We ran r2SCAN ΔSCF on the nearest metal to an H on metal at an O vacancy holding one H (charge -1; with two electrons trapped on metals) in amorphous InZnO_x (In/Zn = 1/5) (remark: not checked against measurements; a learned potential made the glass; without the cell's charged background, about 0.2 eV higher per unit of positive charge; most sites may ionize in a larger cell; most sites are probably less stable than at charge +1) and found that its Zn 2p BE shift vs. the defect-free film's Zn mean (average of 4 Zn sites) is 0.36 eV, its min. ΔBE(Zn 2p) (4 Zn sites, vs. mean Zn BE of the defect-free film) is -0.11 eV and its highest Zn 2p core-level shift among 4 Zn sites, relative to the mean Zn 2p binding energy of the defect-free film is 0.65 eV.
When a Si dangling bond (backed by three Si, a centre of the Pb family) near the interface of model 2 of the SiO2/Si(001) interface (1.2 Å into the Si from interface 2, total charge 0, reaction: Si-H + H2O → Si-OH + H2) is calculated with DFT-r2SCAN (remark: one path at one site in one model; a route with other bond changes is lower; only H's modes are counted; not checked against measurements), the ZPE correction to Ea,fwd with ordinary hydrogen (protium) is -0.151 eV, the ZPE(TS) − ZPE(initial state), D isotope is -0.107 eV, the ΔE_ZPE,rev (H) is -0.026 eV, the ZPE correction to the reverse activation energy (D) is -0.018 eV, the ΔE_ZPE (reaction, H) is -0.126 eV and the ΔE_ZPE (reaction, D) is -0.089 eV.
When the etch step (*Si)2(*SiH)SiH + HF(g) + H2O(g) → (*Si)2SiHF + *SiH2 + H2O(g) (HF breaking the Si-Si dimer bond, with H2O as the proton's relay) on (2×1)-reconstructed Si(100) carrying one H on every dimer atom (1.18 nm² surface cell) is calculated with transition-state theory on ωB97M-V//r2SCAN+rVV10 with a CCSD(T) cluster correction (remark: r2SCAN+rVV10 missed its lab check on barriers), the log10 k (k in s⁻¹) at 25 °C, starting from the adsorbed state is -13.7, the log10 k (k in s⁻¹) at 250 °C, starting from the adsorbed state is -3.2 and the log10 k (k in s⁻¹) at 600 °C, starting from the adsorbed state is 2.2.
We ran r2SCAN+rVV10 on the reaction Si-C + HF → Si-F + H-C of one molecule with one Si-C bond in organosilicate glass (SiCOH) with CH2 as a quarter of its bridges (modelled as Si32C16O48H32) (at one 1.85 Å bond picked for a low transition state, with the attacked Si bonded to 2 O and 2 C, and the leaving C to 2 H and 2 Si at angles of 107°, 108° and 120° to the bond, in the product) (remark: the glass is a bond-switching model) and found that its leaving-group distance d(Si–C_lg) at the attacked Si is 3.56 Å, its r(Si_attacked–F_molecule) is 1.60 Å, its distance between the attacking molecule's fluorine and the transferring hydrogen is 2.51 Å and its r(leaving C···transferred H) is 1.09 Å.
We ran r2SCAN on r2SCAN+rVV10 geometries on the reaction Si-F + HCl → Si-Cl + HF of one molecule with one Si-F bond in FSG (SiOF) with 7 at.% F (modeled as Si36F8O68) (scissile bond 1.58 Å, one site picked for low product energy, Si reaction center bound to 1 F and 3 O, departing F bound to 1 Si) (remark: not checked against measurements; the glass is a bond-switching model) and found that its energy of the molecular precursor state relative to the gas-phase molecule plus the empty glass is -0.19 eV.
When a freestanding 0.62-nm-thick (111)-oriented thin film of NiSi2 (nickel disilicide) (Fm-3m, #225) (6 atomic planes, both surfaces ending in Si 0.78 Å above the adjacent Ni plane as cut) is calculated with RPBE on rescaled r2SCAN geometries (remark: not checked against measurements), the E − E_bulk per atom at 0 K is 0.247 eV per atom and the excess energy per unit nominal surface area at 0 K is 0.91 J/m2.
When the reaction Si-O + HF → Si-F + H-O of one molecule with one Si-O bond in borophosphosilicate glass with a 3:2:14 molar ratio of boron to phosphorus to silicon (model composition Si28B6P4O75) (one site chosen for a low-lying TS, d(Si–O) = 1.63 Å, ∠Si–O–Si = 126°, 4 O on the attacked Si, 2 Si on the leaving O) is calculated with r2SCAN+rVV10 (remark: the glass is a bond-switching model; the highest of 2 saddles), the zero-point energy correction to the transition-state energy relative to the free gas and the empty glass is -0.01 eV.
When solid Si3O2Cl8 (SMILES Cl[Si](Cl)(Cl)O[Si](Cl)(Cl)O[Si](Cl)(Cl)Cl) (4 formula units per primitive unit cell of the Pnma molecular crystal) is calculated with rev-vdW-DF2, the D_calc is 2.000 g cm⁻³, the minimum cell length is 6.164 Å, the second-largest lattice constant is 10.596 Å, the max(a, b, c) is 20.333 Å and the wavenumber of the softest optical mode at Γ is 12 cm⁻¹.
When a C atom (in C9H17N2O3Zr; bonded to 3 H and N; one of 4 alike) of the adsorbed product of the step O-Zr(C5H5)(NMe2)2* + O3 → O-Zr(NMe2)2(C5H5O3)* (earlier: ZrCp(NMe2)3 binds at O-H and loses NMe2 as HNMe2) on hydroxylated monoclinic ZrO2(-111), with 4.5 bridging OH per nm² (coverage 0.75 per nm²) is calculated with PBEsol ΔSCF on r2SCAN+rVV10 geometries (remark: its lab check passed, but had no case like this; the product may have lower forms), the binding energy Eb of the carbon 1s level with respect to the vacuum level of the surface without adsorbates (calibrated to one measured line) is 289.91 eV.
When H on O's site in a stack of orthorhombic Hf0.5Zr0.5O2 between TiN(111) electrodes with 5.6 more O per nm² (1.2 Å from the electrode's outer plane at interface 2, at a site bonded to 3 Ti + 1 Zr, 6.3×10¹³ per cm²) is calculated with DFT-r2SCAN (remark: one site in one model; not checked against measurements), the E_f at the electrode's EF (H2 and O2 molecule references) is 5.24 eV.
When MoO2I on Si-terminated Mo3Si(110) is calculated with RPBE//rev-vdW-DF2 (remark: the same calculation in rev-vdW-DF2 missed its lab check on binding energies), the ΔG of adsorption at 200 °C and a pressure of 10 Pa, harmonic adsorbate model is -1.57 eV, the ΔG of adsorption at 300 °C and a pressure of 10 Pa, harmonic adsorbate model is -1.26 eV and the ΔG of adsorption at 400 °C and a pressure of 10 Pa, harmonic adsorbate model is -0.95 eV.
When an O atom (bonded to 2 In and 1 Ga at 2.02 to 2.10 Å) in amorphous InGaO_x (In/Ga = 1/1) (pristine, quenched model 1) is calculated with HSE06 on r2SCAN geometries (remark: such values missed their lab check; a learned potential made the glass), the ¹⁷O NMR quadrupolar coupling parameter C_Q is 3.94 MHz.